Computed values

With PBEsol, we obtain for a neutral H vacancy in monoclinic NaCu2H2Se2O10 [No. 12] (34 atoms/cell) a net spin moment of the cell of 1 μB and a largest spin moment on one atom of 0.256 μB. With TASK, we obtain for I substituting for S in rhombohedral IrSF [No. 160] (site fraction 1/16) a net spin moment of the cell of 0.994 μB and a largest spin moment on one atom of 0.195 μB. Calculations on a neutral P vacancy (site 5 of 6) in monoclinic In3GaAl2P6 [No. 6] (24 atoms/cell) with r2SCAN (remark: doubtful: the moment doesn't fit the electron count, so bands are partly filled on this k-mesh) yield a net spin moment of the cell of 0.782 μB and a largest spin moment on one atom of 0.103 μB. Calculations on Cd substituting for Cu (site 2 of 2) in monoclinic KCu2NbSe4 [No. 6] (site fraction 1/8) with r2SCAN+rVV10 yield a net spin moment of the cell of 1 μB and a largest spin moment on one atom of 0.422 μB. With MS1, we obtain for Te substituting for Cl (site 1 of 3) in orthorhombic CsAlCl4 [No. 62] (site fraction 1/32) a net spin moment of the cell of 1.013 μB and a largest spin moment on one atom of 0.463 μB. With PBEsol, we obtain for a neutral Cd vacancy (site 3 of 3) in rhombohedral CdSe [No. 160] (24 atoms/cell) (remark: doubtful: the moment doesn't fit the electron count, so bands are partly filled on this k-mesh) a net spin moment of the cell of 0.641 μB and a largest spin moment on one atom of 0.084 μB. Calculations on P substituting for O (site 4 of 4) in La3InO6 [Cmc21] (1 in 24) with PBEsol yield a net spin moment of the cell of 1 μB and a largest spin moment on one atom of 0.449 μB. With SOGGA, we obtain for Ni substituting for Mn (3-fold site) in Mn6B2Si [Immm] (1 in 24) (remark: doubtful: the cells may be in different spin or electronic states, so their differences needn't come from the stated change) a net spin moment of the cell of 6.592 μB.